[r2SCAN+rVV10] CuS2BrO8 (C2/m): magnetization M = 0.00 μB/atom